First-principles data

r2SCAN shifted to the HSE06 gap predicts that KYTi2O6 [C2/c] has a direct-transition absorption onset at α = 1 × 10⁴ cm⁻¹ of 5.88 eV, a calculated excess of the optical onset over the energy gap of 0.16 eV, a direct-transition absorption onset at α = 10 × 10⁴ cm⁻¹ of 5.97 eV, an α at 589 nm (direct transitions only) of 0.00 per μm and a maximum theoretical PV efficiency for a 0.5-micrometer-thick absorber (direct absorption only) of 0.0 %.
r2SCAN shifted to the HSE06 gap predicts that monoclinic BaF<sub>4</sub>O<sub>2</sub>W [P2/c] has a direct-transition absorption onset at α = 1 × 10⁴ cm⁻¹ of 6.05 eV, a calculated excess of the optical onset over the energy gap of 0.18 eV, a direct-transition absorption onset at α = 10 × 10⁴ cm⁻¹ of 6.88 eV, an α at 589 nm (direct transitions only) of 0.00 per μm and a maximum theoretical PV efficiency for a 0.5-micrometer-thick absorber (direct absorption only) of 0.0 %.
r2SCAN+U shifted to the HSE06 gap predicts that monoclinic Cr<sub>3</sub>GaLi<sub>4</sub>O<sub>8</sub> [P2/m] has a direct-transition absorption onset at α = 1 × 10⁴ cm⁻¹ of 5.27 eV, a calculated excess of the optical onset over the energy gap of 0.16 eV, a direct-transition absorption onset at α = 10 × 10⁴ cm⁻¹ of 5.53 eV, an α at 589 nm (direct transitions only) of 0.00 per μm and a maximum theoretical PV efficiency for a 0.5-micrometer-thick absorber (direct absorption only) of 0.0 %.
r2SCAN+rVV10 shifted to the HSE06 gap gives C10H8O8Zn [C2/c] a direct-transition absorption onset at α = 1 × 10⁴ cm⁻¹ of 2.89 eV, a calculated excess of the optical onset over the energy gap of 0.02 eV, a direct-transition absorption onset at α = 10 × 10⁴ cm⁻¹ of 2.92 eV, an α at 589 nm (direct transitions only) of 0.00 per μm and a maximum theoretical PV efficiency for a 0.5-micrometer-thick absorber (direct absorption only) of 5.8 %.
r2SCAN+U shifted to the HSE06 gap gives orthorhombic AsCrO<sub>4</sub> [Cmcm] a direct-transition absorption onset at α = 1 × 10⁴ cm⁻¹ of 4.35 eV, a calculated excess of the optical onset over the energy gap of 0.39 eV, a direct-transition absorption onset at α = 10 × 10⁴ cm⁻¹ of 5.62 eV, an α at 589 nm (direct transitions only) of 0.00 per μm and a maximum theoretical PV efficiency for a 0.5-micrometer-thick absorber (direct absorption only) of 0.0 %.
r2SCAN shifted to the HSE06 gap gives orthorhombic CO<sub>3</sub>Yb [Pmmn] a direct-transition absorption onset at α = 1 × 10⁴ cm⁻¹ of 3.35 eV, a calculated excess of the optical onset over the energy gap of 0.05 eV, a direct-transition absorption onset at α = 10 × 10⁴ cm⁻¹ of 3.49 eV, an α at 589 nm (direct transitions only) of 0.00 per μm and a maximum theoretical PV efficiency for a 0.5-micrometer-thick absorber (direct absorption only) of 2.0 %.
r2SCAN shifted to the HSE06 gap gives Na3DyY2S6 [C2/m] (remark: 4f levels left out) a direct-transition absorption onset at α = 1 × 10⁴ cm⁻¹ of 4.07 eV, a calculated excess of the optical onset over the energy gap of 0.83 eV, a direct-transition absorption onset at α = 10 × 10⁴ cm⁻¹ of 4.12 eV, an α at 589 nm (direct transitions only) of 0.00 per μm and a maximum theoretical PV efficiency for a 0.5-micrometer-thick absorber (direct absorption only) of 0.0 %.
r2SCAN+U shifted to the HSE06 gap gives orthorhombic FeO<sub>3</sub>Sc [Pnma] a direct-transition absorption onset at α = 1 × 10⁴ cm⁻¹ of 3.61 eV, a calculated excess of the optical onset over the energy gap of 0.03 eV, a direct-transition absorption onset at α = 10 × 10⁴ cm⁻¹ of 3.89 eV, an α at 589 nm (direct transitions only) of 0.00 per μm and a maximum theoretical PV efficiency for a 0.5-micrometer-thick absorber (direct absorption only) of 0.8 %.
r2SCAN shifted to the HSE06 gap+SOC predicts that Pb2(CN2)Cl2 [C2/m] has a direct-transition absorption onset at α = 1 × 10⁴ cm⁻¹ of 3.23 eV, a calculated excess of the optical onset over the energy gap of 0.31 eV, a direct-transition absorption onset at α = 10 × 10⁴ cm⁻¹ of 3.57 eV, an α at 589 nm (direct transitions only) of 0.00 per μm and a maximum theoretical PV efficiency for a 0.5-micrometer-thick absorber (direct absorption only) of 3.0 %.
r2SCAN+rVV10 shifted to the HSE06 gap gives trigonal Br<sub>6</sub>K<sub>2</sub>LiRh [P-3m1] a direct-transition absorption onset at α = 1 × 10⁴ cm⁻¹ of 3.07 eV, a calculated excess of the optical onset over the energy gap of 0.24 eV, a direct-transition absorption onset at α = 10 × 10⁴ cm⁻¹ of 3.74 eV, an α at 589 nm (direct transitions only) of 0.00 per μm and a maximum theoretical PV efficiency for a 0.5-micrometer-thick absorber (direct absorption only) of 3.8 %.
r2SCAN+rVV10 shifted to the HSE06 gap gives triclinic C<sub>16</sub>H<sub>15</sub>NO<sub>4</sub>S [P-1] a direct-transition absorption onset at α = 1 × 10⁴ cm⁻¹ of 4.02 eV, a calculated excess of the optical onset over the energy gap of 0.05 eV, a direct-transition absorption onset at α = 10 × 10⁴ cm⁻¹ of 4.40 eV, an α at 589 nm (direct transitions only) of 0.00 per μm and a maximum theoretical PV efficiency for a 0.5-micrometer-thick absorber (direct absorption only) of 0.0 %.
r2SCAN shifted to the HSE06 gap gives KCuC2 [P42/mmc] a direct-transition absorption onset at α = 1 × 10⁴ cm⁻¹ of 3.10 eV, a calculated excess of the optical onset over the energy gap of 0.01 eV, a direct-transition absorption onset at α = 10 × 10⁴ cm⁻¹ of 3.36 eV, an α at 589 nm (direct transitions only) of 0.00 per μm and a maximum theoretical PV efficiency for a 0.5-micrometer-thick absorber (direct absorption only) of 3.4 %.